DFT results

gaseous YCl was studied in PBE0-D3(BJ), where its ΔEST (ET − ES) equals 37.0 kJ/mol.
the gas-phase reaction CH3I → CH3 + I was studied in a collision-limit estimate on r2SCAN-D4//PBE0-D3(BJ) with Lindemann falloff (remark: not checked against measurements), where its log₁₀ kub (s⁻¹), upper bound at T = 300 °C and p(N2) = 100 Pa equals -7.9.